{"formula": "CH2C(CH)CH2O* + O* → CH2C(C)CH2O* + OH* step on the (10-15) surface of Ru", "xc": "rev-vdW-DF2", "remark": "not checked against measurements", "ΔEr (each adsorbed species calculated separately) [eV]": -0.33}